NaZnAlAs2 (I-4m2) | r2SCAN | mean atomic volume: 22 Å^3/atom